Calculated properties

## NH$_2$ on clean Rh(111), coverage 1.01 per nm², intact
r2SCAN+rVV10 results
net Bader charge on the adsorbate: -0.25 e
work function change on adsorption: -0.48 eV
magnitude of the adsorbate's Hirshfeld spin moment: 0.00 μB

## NbCp2 adsorbed on Si-terminated NbSi2(10-12)
rev-vdW-DF2 results
net Bader charge on the adsorbate: -0.22 e
work function change on adsorption (one adsorbate per 2.05 nm²): -0.78 eV
highest harmonic wavenumber of the adsorbate: 3154 cm-1

## Al(Me-amd)(CH3) adsorbed on Co(0001), Me-amd: N,N'-dimethylacetamidinate
rev-vdW-DF2 results
net Bader charge on the adsorbate: 0.62 e
work function change on adsorption (one adsorbate per 0.85 nm²): -1.53 eV
highest harmonic wavenumber of the adsorbate: 3042 cm-1

## AlCl2 adspecies on the Al termination of Al3Ti(110)
rev-vdW-DF2 results
net Bader charge on the adsorbate: -0.71 e
work function change on adsorption (one adsorbate per 1.4 nm²): 0.31 eV
highest harmonic wavenumber of the adsorbate: 444 cm-1

## SiH2(NHtBu)2 adsorbed on amorphous SiO2 with 4.1 OH per nm², coverage 0.69 per nm², intact
r2SCAN+rVV10 results
remark: one small patch, and a learned potential made the glass; the surface is metastable, as it has a lower form
net Bader charge on the adsorbate: 0.11 e
vacuum level shift on adsorption: -0.15 eV

## CH3N(CH)NH2 adsorbed on Ru(0001)
rev-vdW-DF2 results
net Bader charge on the adsorbate: -0.31 e
work function change on adsorption (one adsorbate per 1.02 nm²): -1.30 eV
highest harmonic wavenumber of the adsorbate: 3358 cm-1

## TaCl5 adsorbed on amorphous Al2O3 with 7.2 OH per nm², coverage 0.90 per nm², intact
r2SCAN+rVV10 results
remark: one small patch, and a learned potential made the glass; the surface is metastable, as it has a lower form; a bond of the surface opens
net Bader charge on the adsorbate: -0.38 e
vacuum level shift on adsorption: 1.50 eV

## AlH(CH$_3$) on Al-terminated gamma-TiAl(110)
rev-vdW-DF2 results
net Bader charge on the adsorbate: -0.60 e
work function change on adsorption (one adsorbate per 1.37 nm²): 0.02 eV
highest harmonic wavenumber of the adsorbate: 3009 cm-1